DFT results

r2SCAN+rVV10 and r2SCAN gives tetragonal Cs2Ag2TiS4 (P4_2/mcm, No. 132) a frequency of the strongest IR mode of 409 cm-1, an integrated molar absorption coefficient of the strongest IR band of 828 km/mol, an IR intensity summed over all modes of 1513 km/mol and a highest LO frequency of the IR-active modes of 431 cm-1.

r2SCAN+U and HSE06 predicts that tetragonal MgMnGaO4 (P4_122, No. 91) has a frequency of the strongest IR mode of 490 cm-1, an integrated molar absorption coefficient of the strongest IR band of 1782 km/mol, an IR intensity summed over all modes of 4747 km/mol and a highest LO frequency of the IR-active modes of 763 cm-1.

r2SCAN gives tetragonal AgHg2AlS4 (I-42m, No. 121) a frequency of the strongest IR mode of 423 cm-1, an integrated molar absorption coefficient of the strongest IR band of 918 km/mol, an IR intensity summed over all modes of 3044 km/mol and a highest LO frequency of the IR-active modes of 446 cm-1.

r2SCAN gives SrRh2(P2O7)2 (P-1) a frequency of the strongest IR mode of 962 cm-1, an integrated molar absorption coefficient of the strongest IR band of 4404 km/mol, an IR intensity summed over all modes of 18856 km/mol and a highest LO frequency of the IR-active modes of 1232 cm-1.

r2SCAN+rVV10 and r2SCAN predicts that monoclinic Rb3SmP2S8 (P2_1, No. 4) has a frequency of the strongest IR mode of 607 cm-1, an integrated molar absorption coefficient of the strongest IR band of 595 km/mol, an IR intensity summed over all modes of 3574 km/mol and a highest LO frequency of the IR-active modes of 627 cm-1.

r2SCAN gives CsSiB3O7 (Pna21) a frequency of the strongest IR mode of 1231 cm-1, an integrated molar absorption coefficient of the strongest IR band of 2164 km/mol, an IR intensity summed over all modes of 9738 km/mol and a highest LO frequency of the IR-active modes of 1548 cm-1.

r2SCAN gives SnGeSiO6 (P312) a frequency of the strongest IR mode of 600 cm-1, an integrated molar absorption coefficient of the strongest IR band of 3329 km/mol, an IR intensity summed over all modes of 7800 km/mol and a highest LO frequency of the IR-active modes of 852 cm-1.

r2SCAN gives half-Heusler TiIrSb (F-43m) a frequency of the strongest IR mode of 229 cm-1, an integrated molar absorption coefficient of the strongest IR band of 654 km/mol, an IR intensity summed over all modes of 1220 km/mol and a highest LO frequency of the IR-active modes of 264 cm-1.

r2SCAN predicts that triclinic KSmHP3O10 (P-1, No. 2) has a frequency of the strongest IR mode of 2796 cm-1, an integrated molar absorption coefficient of the strongest IR band of 4142 km/mol, an IR intensity summed over all modes of 14446 km/mol and a highest LO frequency of the IR-active modes of 2867 cm-1.

r2SCAN+rVV10 and r2SCAN predicts that orthorhombic Pb3O2I2 (Pnma, No. 62) has a frequency of the strongest IR mode of 352 cm-1, an integrated molar absorption coefficient of the strongest IR band of 1236 km/mol, an IR intensity summed over all modes of 4013 km/mol and a highest LO frequency of the IR-active modes of 481 cm-1.

r2SCAN predicts that Na2S4O6·2H2O (C2) has a frequency of the strongest IR mode of 3724 cm-1, an integrated molar absorption coefficient of the strongest IR band of 1110 km/mol, an IR intensity summed over all modes of 8046 km/mol and a highest LO frequency of the IR-active modes of 3737 cm-1.

r2SCAN+rVV10 and HSE06 predicts that monoclinic AgRuF7 (P2_1/c, No. 14) has a frequency of the strongest IR mode of 531 cm-1, an integrated molar absorption coefficient of the strongest IR band of 536 km/mol, an IR intensity summed over all modes of 2822 km/mol and a highest LO frequency of the IR-active modes of 729 cm-1.